r²SCAN+U+rVV10 gives Ni5(TeO3)4Cl2 in C2/c, No. 15 a shortest Te–O distance of 1.84 Å, a shortest Ni–O distance of 1.99 Å and a shortest Ni–Cl distance of 2.42 Å.
r²SCAN+rVV10 gives Rb3La3US8 in R-3m, No. 166 a shortest U–S distance of 2.74 Å, a shortest La–S distance of 2.89 Å and a shortest Rb–S distance of 3.36 Å.
r²SCAN+U predicts that Li2ZnFe(PO4)2 in P21/m, No. 11 has a shortest P–O distance of 1.52 Å, a shortest Zn–O distance of 2.04 Å, a shortest Fe–O distance of 2.05 Å and a shortest Li–O distance of 2.08 Å.
r²SCAN+rVV10 gives LiBiOS in Pca21, No. 29 a shortest Li–O distance of 1.90 Å, a shortest Bi–O distance of 2.04 Å and a shortest Bi–S distance of 2.77 Å.
DFT (r2SCAN) gives Sr5C4S in Cm, No. 8 a closest C–C contact distance of 1.27 Å, a shortest Sr–C distance of 2.65 Å and a shortest Sr–S distance of 2.88 Å.
DFT (r2SCAN) predicts that Er6Co2Ga in Immm has a closest Co–Co contact distance of 2.18 Å, a shortest Er–Co distance of 2.71 Å and a shortest Er–Ga distance of 2.94 Å.
r²SCAN+rVV10 gives Y5Ga2Bi2 in Cmce, No. 64 a closest Ga–Ga contact distance of 2.81 Å, a shortest Y–Ga distance of 3.04 Å and a shortest Y–Bi distance of 3.20 Å.
DFT (r2SCAN) predicts that Hf4AuAlN2 in P-6m2, No. 187 has a shortest Hf–N distance of 2.23 Å, a shortest Hf–Au distance of 2.90 Å and a shortest Hf–Al distance of 2.93 Å.
r²SCAN+rVV10 predicts that K3SiPo3 in C2/m has a closest Si–Si contact distance of 2.39 Å, a shortest Si–Po distance of 2.62 Å and a shortest K–Po distance of 3.50 Å.
DFT (r2SCAN) gives Zr6GeBi2 in P-62m, No. 189 a shortest Zr–Ge distance of 2.72 Å and a shortest Zr–Bi distance of 2.98 Å.
DFT (r2SCAN) predicts that BaYMn2S5 in P4/mmm, No. 123 has a shortest Mn–S distance of 2.35 Å, a shortest Y–S distance of 2.89 Å and a shortest Ba–S distance of 3.31 Å.
DFT (r2SCAN) predicts that Ra3Ga2Ge4O14 in P321, No. 150 has a shortest Ga–O distance of 1.76 Å, a shortest Ge–O distance of 1.77 Å and a shortest Ra–O distance of 2.70 Å.